DFT results

crystal  case  theory  remark  result
dissociation of adsorbed AlCl3 into adsorbed AlCl2 and Cl on Ru(0001)  -  r²SCAN+rVV10//rev-vdW-DF2  this method puts whole depositions too far uphill  reaction energy (each species adsorbed separately) -0.37 eV
amorphous SiO2 with 4.1 OH per 100 Å² of surface  reaction O-[C4H12NSi]* + HfCp2Me2 → O-Hf(C5H5)2Me* + [C4H12NSi]Me (HfCp2Me2 = bis(cyclopentadienyl)dimethylhafnium) at a full inhibitor layer of bis(dimethylamino)dimethylsilane (bound by SiMe2(NMe2)2 + H* → SiC4H12N* + C2H7N; 2.1 per nm²), 1.45 nm² supercell  HSE06-D3(BJ)//r²SCAN+rVV10  not checked against measurements; one patch of a glass that a learned potential made; the slab has a lower form  reaction energy (from the separated reactants to the adsorbed products) -1.04 eV; reaction energy (from the separated reactants to the separated products) -0.37 eV
amorphous HfO2 with 6.7 OH per nm²  reaction O-H* + HfCp2Cl2 → O-Hf(C5H5)Cl2* + CpH (HfCp2Cl2 = dichlorobis(cyclopentadienyl)hafnium) at a full inhibitor layer of butanethiol (bound by BuSH + OH* → C4H9S* + H2O; 3.3 per nm²), less one molecule per cell,, 1.19 nm² cell  rev-vdW-DF2//r²SCAN+rVV10  not checked against measurements; one patch of a glass that a learned potential made  reaction energy (from the separated reactants to the adsorbed products) -1.00 eV; reaction energy (from the separated reactants to the separated products) -0.71 eV
CHC(a) → C2(a) + H(a) step on the C49-TiSi2(021) slab terminated by Si (bulk cell with a < c < b)  -  RPBE//rev-vdW-DF2  not checked against measurements  reaction energy (each species adsorbed separately) 0.35 eV
amorphous Si3N4 with 4.3 NH2 and 4.3 NH per nm²  reaction NH2* + CF3COOH → O2CCF3* + NH3, 1.16 nm² cell  rev-vdW-DF2//r²SCAN+rVV10  not checked against measurements; its edge-sharing tetrahedra may be unusually reactive; one patch of a glass that a learned potential made; the slab has a lower form  reaction energy (from the separated reactants to the adsorbed products) -1.20 eV; reaction energy (from the separated reactants to the separated products) -0.74 eV; desorption energy of the gaseous product 0.47 eV
BH(ads) → B(ads) + H(ads) on Mo(110) with 23.2 B atoms per nm² preadsorbed  surface cell area 1.12 nm²  rev-vdW-DF2  not checked against measurements  reaction energy (each species adsorbed separately) -0.47 eV
the reaction CH3N* → CH2N* + H* on Si-terminated TiSi(210) (axes b < c < a)  -  rev-vdW-DF2  not checked against measurements  reaction energy (each species adsorbed separately) 0.53 eV
H loss from cyclo[CCCH2CHCCHCH2CH]* to the surface, giving cyclo[CCCH2CHCCCH2CH]* + H*, on Ir(111)  -  optB88-vdW//rev-vdW-DF2  not checked against measurements  reaction energy (each species adsorbed separately) -0.05 eV